DFT results

| compound | symmetry | theory | result | experiment |
|---|---|---|---|---|
| TlAgI₂ | I4/mcm | r2SCAN+rVV10 shifted to the HSE06 gap | n∞ 2.49; ε_inf 6.22; refractive index at a wavelength of 589 nm 2.70; Δn (long-wavelength limit) 0.058; refractive-index anisotropy at 589 nm 0.058; direct absorption edge (α = 1 μm⁻¹) 2.75 eV | - |
| CsAgI₂ | I4/mcm | r2SCAN+rVV10 shifted to the HSE06 gap | n∞ 2.01; ε_inf 4.05; refractive index at a wavelength of 589 nm 2.08; Δn (long-wavelength limit) 0.091; refractive-index anisotropy at 589 nm 0.106; Abbe number Vd 20 | - |
| CaB₃O₅(OH) | Pna2₁ | r2SCAN shifted to the HSE06 gap | n∞ 1.61; ε_inf 2.61; refractive index at a wavelength of 589 nm 1.63; Δn (long-wavelength limit) 0.032; refractive-index anisotropy at 589 nm 0.034; Abbe number Vd 86 | CaB3O5(OH) (phase not stated): refractive index 1.65 (at 589 nm, greatest principal value) |
| CdThTeO₆ | P3̄1c | r2SCAN shifted to the HSE06 gap | n∞ 1.92; ε_inf 3.70; refractive index at a wavelength of 589 nm 1.95; Δn (long-wavelength limit) 0.031; refractive-index anisotropy at 589 nm 0.032; Abbe number Vd 43 | - |
| KBiGeTe₃ | P3m1 | r2SCAN+rVV10 shifted to the HSE06 gap | n∞ 4.02; ε_inf 16.2; refractive index at a wavelength of 589 nm 6.20; Δn (long-wavelength limit) 0.474; refractive-index anisotropy at 589 nm 1.886; direct absorption edge (α = 1 μm⁻¹) 1.66 eV | - |
| Ba₄BiAsBr₂ | P2/m | r2SCAN+rVV10 shifted to the HSE06 gap | n∞ 2.51; ε_inf 6.32; refractive index at a wavelength of 589 nm 2.85; Δn (long-wavelength limit) 0.050; refractive-index anisotropy at 589 nm 0.291; direct absorption edge (α = 1 μm⁻¹) 1.39 eV | - |
| MnSnO₄ | Cmmm | r2SCAN+U shifted to the HSE06 gap | n∞ 2.34; ε_inf 5.47; refractive index at a wavelength of 589 nm 2.47; Δn (long-wavelength limit) 0.260; refractive-index anisotropy at 589 nm 0.307; direct absorption edge (α = 1 μm⁻¹) 3.19 eV | - |
| C₂₄H₃₀N₄O₆P₂ | P1̄ | r2SCAN+rVV10 shifted to the HSE06 gap | n∞ 1.79; ε_inf 3.21; refractive index at a wavelength of 589 nm 1.85; Δn (long-wavelength limit) 0.272; refractive-index anisotropy at 589 nm 0.333; Abbe number Vd 18 | - |
| ZnHfN₂ | P3m1 | r2SCAN shifted to the HSE06 gap | n∞ 2.61; ε_inf 6.80; refractive index at a wavelength of 589 nm 2.73; Δn (long-wavelength limit) 0.159; refractive-index anisotropy at 589 nm 0.187; Abbe number Vd 17 | - |
| K₅BiO₅ | C2/c | r2SCAN shifted to the HSE06 gap | n∞ 1.75; ε_inf 3.06; refractive index at a wavelength of 589 nm 1.81; Δn (long-wavelength limit) 0.046; refractive-index anisotropy at 589 nm 0.060; Abbe number Vd 16 | - |
| CaCdSnF₆ | P312 | r2SCAN shifted to the HSE06 gap | n∞ 1.64; ε_inf 2.70; refractive index at a wavelength of 589 nm 1.68; Δn (long-wavelength limit) 0.018; refractive-index anisotropy at 589 nm 0.014; Abbe number Vd 26 | - |
| CdPtF₆ | R3̄ | r2SCAN shifted to the HSE06 gap | n∞ 1.68; ε_inf 2.83; refractive index at a wavelength of 589 nm 1.71; Δn (long-wavelength limit) 0.022; refractive-index anisotropy at 589 nm 0.025; Abbe number Vd 38 | - |
| calcium bromide iodide | P2₁/m | r2SCAN+rVV10 shifted to the HSE06 gap | n∞ 1.84; ε_inf 3.38; refractive index at a wavelength of 589 nm 1.88; Δn (long-wavelength limit) 0.024; refractive-index anisotropy at 589 nm 0.026; Abbe number Vd 28 | - |
| LiBaBiS3 | P21/m | r2SCAN+rVV10 shifted to the HSE06 gap | n∞ 2.64; ε_inf 6.96; refractive index at a wavelength of 589 nm 2.88; Δn (long-wavelength limit) 0.117; refractive-index anisotropy at 589 nm 0.166; direct absorption edge (α = 1 μm⁻¹) 2.65 eV | - |
| LiCuO₂ | C2/m | r2SCAN shifted to the HSE06 gap | n∞ 2.34; ε_inf 5.48; refractive index at a wavelength of 589 nm 2.53; Δn (long-wavelength limit) 0.964; refractive-index anisotropy at 589 nm 1.166; direct absorption edge (α = 1 μm⁻¹) 2.83 eV | - |
| NaPtIO6 | P-31c | r2SCAN shifted to the HSE06 gap | n∞ 2.06; ε_inf 4.26; refractive index at a wavelength of 589 nm 2.13; Δn (long-wavelength limit) 0.265; refractive-index anisotropy at 589 nm 0.305; Abbe number Vd 22 | - |
| CaMnTi(PO₄)₃ | Cc | r2SCAN+U shifted to the HSE06 gap | n∞ 1.79; ε_inf 3.21; refractive index at a wavelength of 589 nm 1.86; Δn (long-wavelength limit) 0.044; refractive-index anisotropy at 589 nm 0.065; direct absorption edge (α = 1 μm⁻¹) 2.70 eV | - |
| Li3PaO4 | I4/mmm | r2SCAN shifted to the HSE06 gap with spin–orbit coupling | n∞ 1.89; ε_inf 3.57; refractive index at a wavelength of 589 nm 1.92; Δn (long-wavelength limit) 0.078; refractive-index anisotropy at 589 nm 0.080; Abbe number Vd 46 | - |
| Ba(VO)2(AsO4)2 | Cc | r2SCAN+U shifted to the HSE06 gap | n∞ 1.88; ε_inf 3.52; refractive index at a wavelength of 589 nm 1.91; Δn (long-wavelength limit) 0.077; refractive-index anisotropy at 589 nm 0.081; Abbe number Vd 39 | - |
| ZrP2O6F2 | P-3m1 | r2SCAN+rVV10 shifted to the HSE06 gap | n∞ 1.62; ε_inf 2.64; refractive index at a wavelength of 589 nm 1.64; Δn (long-wavelength limit) 0.069; refractive-index anisotropy at 589 nm 0.074; Abbe number Vd 53 | - |
| Ba₂MgF₆ | P3̄m1 | r2SCAN shifted to the HSE06 gap | n∞ 1.55; ε_inf 2.39; refractive index at a wavelength of 589 nm 1.55; Δn (long-wavelength limit) 0.000; refractive-index anisotropy at 589 nm 0.000; Abbe number Vd 98 | - |
| RbPbInCl₄ | I4mm | r2SCAN+rVV10 shifted to the HSE06 gap | n∞ 1.90; ε_inf 3.60; refractive index at a wavelength of 589 nm 1.99; Δn (long-wavelength limit) 0.028; refractive-index anisotropy at 589 nm 0.014; Abbe number Vd 13 | - |
| Tl2Au2P2Se6 | C2/m | r2SCAN+rVV10 shifted to the HSE06 gap | n∞ 2.90; ε_inf 8.39; refractive index at a wavelength of 589 nm 3.32; Δn (long-wavelength limit) 0.043; refractive-index anisotropy at 589 nm 0.167; direct absorption edge (α = 1 μm⁻¹) 2.15 eV | - |
| C₄H₅GdN₂O₇S | P2₁/c | r2SCAN+rVV10 shifted to the HSE06 gap | n∞ 1.72; ε_inf 2.94; refractive index at a wavelength of 589 nm 1.74; Δn (long-wavelength limit) 0.185; refractive-index anisotropy at 589 nm 0.206; Abbe number Vd 38 | - |
| Na₂Mg₂(C₂O₄)₃·2H₂O | P2₁/c | r2SCAN+rVV10 shifted to the HSE06 gap | n∞ 1.55; ε_inf 2.39; refractive index at a wavelength of 589 nm 1.56; Δn (long-wavelength limit) 0.125; refractive-index anisotropy at 589 nm 0.132; Abbe number Vd 53 | - |
| Fr₂(NO₂)(NO₃) | Ima2 | r2SCAN shifted to the HSE06 gap | n∞ 1.62; ε_inf 2.62; refractive index at a wavelength of 589 nm 1.64; Δn (long-wavelength limit) 0.115; refractive-index anisotropy at 589 nm 0.125; Abbe number Vd 44 | - |
| CaCeN₂ | I4₁/amd | r2SCAN shifted to the HSE06 gap | n∞ 2.78; ε_inf 7.72; refractive index at a wavelength of 589 nm 3.23; Δn (long-wavelength limit) 0.134; refractive-index anisotropy at 589 nm 0.105; direct absorption edge (α = 1 μm⁻¹) 2.32 eV | - |
| Ca3V2O8 | R-3m | r2SCAN shifted to the HSE06 gap | n∞ 1.99; ε_inf 3.96; refractive index at a wavelength of 589 nm 2.04; Δn (long-wavelength limit) 0.032; refractive-index anisotropy at 589 nm 0.033; Abbe number Vd 30 | Ca3V2O8 (R3c): refractive index 1.89 (single crystal) |
| K₂Zn₂O₃ | C2/m | r2SCAN shifted to the HSE06 gap | n∞ 1.79; ε_inf 3.22; refractive index at a wavelength of 589 nm 1.84; Δn (long-wavelength limit) 0.063; refractive-index anisotropy at 589 nm 0.080; Abbe number Vd 19 | - |
| C₆H₆N₄NiS₂ | P2₁2₁2₁ | r2SCAN+rVV10 shifted to the HSE06 gap | n∞ 1.80; ε_inf 3.24; refractive index at a wavelength of 589 nm 1.84; Δn (long-wavelength limit) 0.145; refractive-index anisotropy at 589 nm 0.137; Abbe number Vd 26 | - |
| K₃NdSi₂O₇ | P6₃/mcm | r2SCAN shifted to the HSE06 gap | n∞ 1.61; ε_inf 2.58; refractive index at a wavelength of 589 nm 1.62; Δn (long-wavelength limit) 0.003; refractive-index anisotropy at 589 nm 0.004; Abbe number Vd 56 | - |
| Ba₂Sr(AsO₄)₂ | R3̄m | r2SCAN shifted to the HSE06 gap | n∞ 1.78; ε_inf 3.18; refractive index at a wavelength of 589 nm 1.80; Δn (long-wavelength limit) 0.015; refractive-index anisotropy at 589 nm 0.015; Abbe number Vd 55 | - |